First-principles data

- NiCl2(10-14), ligand transfer Cl* + CF3COOH → CF3COO* + HCl, which hands CF3COO to a top Ni atom (originally bonded to 5 Cl), 1.44 nm² cell: r2SCAN+rVV10 Bader charge of the reacting Cl atom at the transition state -0.33 e, Bader charge of the reacting H atom at the transition state 0.39 e
- bare Mo(110), reaction MoO2Cl2 → MoO2Cl* + Cl* at a full inhibitor layer of methanethiol (bound by MeSH → CH3S* + ½ H2; 7.8 per nm²), 1.54 nm² cell: r2SCAN+rVV10 (remark: an inhibitor lifts off the surface, over an unknown barrier; an unconfirmed saddle; includes a rearrangement of the surface; the inhibitors move aside, over an unknown barrier) Bader charge of the reacting Cl atom at the transition state -0.73 e
- (100) surface of copper carrying 1.0 Cl per nm² on the terrace, etch step *Cu + *Cl → CuCl(g) (the Cu is an adatom, and takes Cl from the terrace), surface area of 1.01 nm² per cell: r2SCAN+rVV10 Bader charge of the reacting Cl atom at the transition state -0.59 e